| Formula | Symmetry | Functional | Magnetic moment [μB per atom] |
|---|---|---|---|
| rhombohedral ScAl2CrO6 | #146 | r2SCAN+U | 0.00 |
| monoclinic ReO3Cl | #14 | r2SCAN+rVV10 | 0.00 |
| orthorhombic Cs2BaF4 | #55 | HSE06 | 0.00 |
| trigonal BaFe2O3S | #162 | PBE | 0.00 |